Simulation summary

CuAu-I ordered InGaAs₂, gold on the gallium site (Au_Ga), alloy with ordered site occupancies, energetically preferred defect structure taken separately for each charge / HSE06 (remark: the spin is unsure; not checked against measurements) / acceptor ionization energy (0/1-): 0.32 eV / dε(0/-1)/dP, referenced to the VBM: 9 meV/GPa / rate of change with pressure of EC − ET for the (0/-1) level: 95 meV/GPa
bare NiAl(110), ordered monolayer of the thiol C12H26S (R-SH → RS* + ½ H2, R = dodecyl), 4.33 molecules per nm², 1 per cell / optB88-vdW on rev-vdW-DF2 geometries (remark: not checked against measurements; noisy by about 0.05 eV) / work function Φ of the uncoated substrate: 4.92 eV
hydroxylated monoclinic HfO₂(1̄11) (2.3 terminal and 2.3 bridging OH per nm²) with OH replaced by F at 4.6 per nm², recoil ejection of HfF from the surface, HfF with its bridging ligands kicked collectively along the outward normal, 5 Hf–O + 1 Hf–F + 1 F–Hf bonds to the surface, Hf depth 1.19 Å below the top atom, cell area 1.31 nm², 0 K / RPBE on r2SCAN geometries (remark: not checked against measurements) / energy required to fully detach neutral HfF without re-optimisation of either fragment: 19.40 eV
hydrogen interstitial (H_i) in amorphous In-Si oxide with In:Si = 5:1, 155-atom model no. 4 / r2SCAN (remark: a learned potential made the glass; not checked against measurements) / site-averaged energy over all O sites above the lowest-energy form found, q = +1: 0.98 eV / standard deviation of the O-site energies, all sites, +1 charge state: 0.42 eV
tetragonal PbZr₀.₅Ti₀.₅O₃(001) thin film (space group P4mm) with vanadium (001) top and bottom electrodes shorted together, 17 cation planes thick, ending in (Zr,Ti)O2, ordered alloy, bcc V strained to fit the film, abrupt single-domain model / r2SCAN+rVV10 (remark: the same calculation in HSE06 missed its lab check; the electrode is strained by up to 5.3%; carriers spilled into the film in r2SCAN+rVV10, so barriers and fields reflect a pinned band edge, not the interface; electrons in the film probably pin an interface's barrier) / Schottky barrier for electrons ΦBn (P away from the contact): 0.08 eV / electron barrier height for polarization directed toward the interface: -0.16 eV / p-type SBH (polarization away from the interface): 2.72 eV / p-type Schottky barrier with polarisation pointing towards the interface: 2.96 eV
the reaction AlH3Cl* + ZrCl3* → ZrHCl3* + AlH2Cl* on Al-terminated D023-ZrAl3(110) / optB88-vdW//rev-vdW-DF2 (remark: this method puts whole depositions too far uphill) / energy of reaction with all species adsorbed separately: -0.86 eV
the reaction Si3H8* → SiH3SiH2* + SiH3* on Si-terminated NbSi2(10-12) precovered with 6.5 Br per nm², 1.53 nm² cell / harmonic transition-state theory on rev-vdW-DF2 (remark: this method missed its lab check on clean surfaces' barriers; the surface itself rearranges; the layer rearranges into a higher form than its reference, and a lower one may exist; an adsorbed state may be short-lived; only an estimate, as no saddle converged) / log10(k_rev/s⁻¹) at 300 °C, per site at unit coverages: -10.5
amorphous gallium zinc oxide with an atomic Ga:Zn ratio of 1:2, Zn atom (bonded to 3 O and 1 H; to 4 O without the defect; 1.69 Å from the defect) at an O vacancy holding two H (charge 0; as two H on metals; the missing O was bonded to 1 Ga and 3 Zn; nearest metals Ga at 1.7 Å, Zn at 2.2 Å, Zn at 2.4 Å, Zn at 2.5 Å and Zn at 3.3 Å) / LAK on r2SCAN geometries (remark: such values missed their lab check; a learned potential made the glass; includes a lasting rearrangement of the glass) / ⁶⁷Zn quadrupole coupling constant (C_Q): -19.6 MHz
Fe dissolved interstitially in a-SiCN:H with 39% H, +2 charge state, Fermi level at the middle of the gap, averaged over supercells using the most stable site in each / HSE06 on r2SCAN geometries (remark: not checked against measurements; the glass is a bond-switching model; the glass settled further in some cells) / dissolution energy with respect to a free Fe atom: -0.49 eV
Be-doped AlN in the planar-constrained layered hexagonal phase (18.8% cation substitution, compensating vacancies at 6.25% of N sites), no applied stress, one SQS realization with cell contents Al₃₉Be₉N₄₅ / HSE06 on r2SCAN+rVV10 geometries (remark: not checked against measurements) / energy referenced to the wurtzite polymorph: 178.7 meV per formula unit
reactant complex of the gas-phase reaction MoCp2 + cyclo[NHSiH2NHSiH2] → MoH(cyclo[NSiH2NHSiH2])Cp2, triplet; second reactant: a molecular model of a silazane ring of two Si; surface modeled: silicon nitride / r2SCAN-D4//ωB97X-D3(BJ) (remark: not checked against measurements; a structure keeps a stray imaginary mode) / H − H(separated reactants) at 298 K: -20.6 kJ mol⁻¹
monoclinic ZrO₂ (space group P2₁/c), tantalum–scandium complex (Ta_Zr–Sc_Zr), charge -1, spin 1/2, about C1 symmetry, nucleus: Ta with 7 O at 2.02 to 2.24 Å, part of the defect and with the most spin / HSE06 (remark: transition-metal guests' couplings missed their lab check; the orbital term is left out, and may be large; the isotropic part lacks core polarization; in a test radical the isotropic part was over 25% off the all-electron value) / dipolar hyperfine coupling constant of ¹⁸¹Ta (T in A∥ = a_iso + 2T): 69.3 MHz